First-principles data

formula; case; theory; remark; lattice constant a [Å]; lattice constant c [Å]
Y-doped wurtzite Al0.75Sc0.25N with Y on 4.17% of cation sites; stress-free, one quasi-random Al34Sc12Y2N48 cell; PBEsol; not checked against measurements; 3.255; 5.012
wurtzite AlN doped with O (6.25% of anion sites), charge-compensated by cation vacancies (2.08% of cation sites); (0001) film at 0% biaxial strain, Al47N45O3 cell; r2SCAN+rVV10; not checked against measurements; 3.104; 4.962